- Zr2Ge2SbTe in #129: r2SCAN+rVV10 bulk modulus 64 GPa
- CsIr2B2 in #139: r2SCAN+rVV10 bulk modulus 76 GPa
- CoGaAl in #62: DFT (r2SCAN) bulk modulus 115 GPa
- Nb5Si3 in I4/mcm: DFT (r2SCAN) bulk modulus 205 GPa
- TaCr2C2As in P63/mmc: DFT (r2SCAN) bulk modulus 203 GPa
- Tl4TiO4 in #88: r2SCAN+rVV10 bulk modulus 12 GPa
- GaThO in #63: DFT (PBEsol) bulk modulus 109 GPa
- Al2Ta3Si2S12 in #189: DFT (r2SCAN) bulk modulus 36 GPa